## h-BN (space group P63/mmc), N on B's site, at the measured lattice, charge +2, atom: B with 3 N at 1.41 to 1.52 Å, 2.5 Å from the defect
r2SCAN ΔSCF results
remark: such values missed their lab check, which had only other elements
initial-state contribution to the B 1s core-level shift relative to the perfect crystal: 2.77 eV

## bare Ge(100), with buckled dimers (p(2×2)), B atom (bonded to 3 Cl, and to Ge of the surface) of intact adsorbed BCl3, coverage 0.78 per nm²
r2SCAN ΔSCF on r2SCAN+rVV10 geometries results
remark: not checked against measurements; partly dissociated, with a bond stretched by over 18%; at best metastable, as a reacted form is lower
B 1s initial-state shift vs. B bound to 3 Cl in BCl3(g): -1.06 eV